DFT results

With r2SCAN+rVV10, we obtain for Ba4O3Cl2 (space group P-62m) a ΔHf of -2.7 eV/atom.

With r²SCAN, we obtain for AlGaYb (space group P63mc) a ΔHf of -0.6 eV/atom.

With r2SCAN+rVV10, we obtain for Sn2Lu (space group Cmcm) a ΔHf of -0.6 eV/atom.

With r2SCAN+rVV10, we obtain for NaTiO(PO4) (space group P21/c) a ΔHf of -2.9 eV/atom.